A Ga atom (bonded to 4 O at 1.79 to 1.86 Å) in amorphous InGaZnO4 (cooled at 270 K/ps) (defect-free, quenched sample 1) was studied in LAK on r²SCAN geometries (remark: such values missed their lab check; a learned potential made the glass), where its ⁷¹Ga quadrupole coupling constant (C_Q) equals 18.2 MHz.